First-principles data

| formula | system | theory | remark | In 1s BE shift (initial state only) vs. mean In BE of the defect-free film [eV] | initial-state ΔBE(In 1s) vs. the same atom without the defect [eV] |
|---|---|---|---|---|---|
| a-InGaZnO4 at a low density of 5.24 g/cm³ | In atom (bonded to 5 O; 3.16 Å from the defect) at an O vacancy holding one H (charge +1; as H on metal; the missing O was bonded to 1 In, 1 Ga and 1 Zn; nearest metals Zn at 1.9 Å, In at 2.2 Å, Zn at 2.7 Å, Ga at 2.9 Å and In at 3.2 Å) | r²SCAN | not checked against measurements; a learned potential made the glass; without the cell's charged background, about 0.2 eV higher per unit of positive charge; with the core hole its sign may differ | -0.10 | 0.08 |